{"formula": "amorphous germanium-arsenic-antimony-selenium (11.5 at.% Ge, 37 at.% As, 10 at.% Sb and 41.5 at.% Se)", "xc": "HSE06", "remark": "a learned potential made the glass", "theoretical bandgap without tail states [eV]": 1.89}
{"formula": "amorphous arsenic-tellurium-sulfur (41 at.% As, 40.1 at.% Te and 18.9 at.% S)", "xc": "HSE06", "remark": "a learned potential made the glass", "theoretical bandgap without tail states [eV]": 1.56}
{"formula": "amorphous germanium-arsenic-tellurium (11.5 at.% Ge, 24 at.% As and 64.5 at.% Te)", "xc": "r2SCAN+D3", "remark": "a learned potential made the glass", "theoretical bandgap without tail states [eV]": 0.97}
{"formula": "amorphous germanium-tellurium (37 at.% Ge and 63 at.% Te)", "xc": "r2SCAN+D3", "remark": "a learned potential made the glass", "theoretical bandgap without tail states [eV]": 0.90}
{"formula": "amorphous germanium-arsenic-antimony-tellurium-selenium (6 at.% Ge, 37 at.% As, 17 at.% Sb, 18 at.% Te and 22 at.% Se)", "xc": "HSE06", "remark": "a learned potential made the glass", "theoretical bandgap without tail states [eV]": 1.53}
{"formula": "amorphous Ge15Se68.8Te16.1", "xc": "HSE06", "remark": "a learned potential made the glass", "theoretical bandgap without tail states [eV]": 1.99}
{"formula": "amorphous germanium-selenium-sulfur (40 at.% Ge, 22.8 at.% Se and 37.2 at.% S)", "xc": "HSE06", "remark": "a learned potential made the glass", "theoretical bandgap without tail states [eV]": 2.39}
{"formula": "amorphous germanium-selenium (22 at.% Ge and 78 at.% Se)", "xc": "HSE06", "remark": "a learned potential made the glass", "theoretical bandgap without tail states [eV]": 2.34}
{"formula": "amorphous Sb20Ge12Ga6Se62", "xc": "r2SCAN+D3", "remark": "a learned potential made the glass", "theoretical bandgap without tail states [eV]": 1.76}
{"formula": "amorphous germanium-antimony-tellurium (6 at.% Ge, 24 at.% Sb and 70 at.% Te)", "xc": "HSE06", "remark": "a learned potential made the glass", "theoretical bandgap without tail states [eV]": 1.24}
{"formula": "amorphous Sb11Ge5Te84", "xc": "HSE06", "remark": "a learned potential made the glass", "theoretical bandgap without tail states [eV]": 1.07}
{"formula": "amorphous Si19Se48.6Te32.4", "xc": "r2SCAN+D3", "remark": "a learned potential made the glass", "theoretical bandgap without tail states [eV]": 1.45}